Mo* on Si-terminated Mo₃Si(110) pre-covered with 14.8 Si nm⁻² (1.35 nm² cell) was studied in RPBE//rev-vdW-DF2 (remark: the same calculation in rev-vdW-DF2 missed its lab check on clean surfaces; the layer has a lower arrangement that the search missed), where its formation energy against Mo(s) equals 0.45 eV and its E_ads − E_ads(clean surface), positive if weaker equals -0.64 eV.